DFT results

| Crystal | Symmetry | Theory | Remark | Mixing energy relative to CdSbP and ZnSbP in the C2 structure [meV per atom] |
|---|---|---|---|---|
| CdZnSb2P2 | P1, #1 | DFT-HSE06 | doubtful: it includes the strain energy of another functional's geometry | 7.707 |